Computed values

AgTe2Y (space group P-42_1m), temperature: 600, bands: hse06, carriers: holes, doping: 19; strained cells' levels (r²SCAN, without spin-orbit coupling); holes' deformation potential: 1.7 eV
Ga4Rb4Sb12SnZn6 (space group I-43m), temperature: 600, bands: hse06, carriers: holes, doping: 19; strained cells' levels (r²SCAN, without spin-orbit coupling); holes' deformation potential: 1.0 eV